Hf3Ir3Co3Al2In (Imm2) by r2SCAN+rVV10 (remark: doubtful: it includes the strain energy of another functional's geometry) -> energy of mixing from HfIrCoAl and HfIrCoIn in the F-43m structure 3.141 meV/atom